First-principles data

We ran DFT-PBE on the t-HfO2 (100) surface (film thickness 7.1 Å) (remark: doubtful: it includes the strain energy of another functional's geometry) and found that its surface energy is 0.97 J/m2. We ran r2SCAN+D3(BJ) on a sheet of TaSSe (P21/m) (1 layer) (remark: doubtful: it includes the strain energy of another functional's geometry) and found that its energy of formation is -0.99 eV/atom.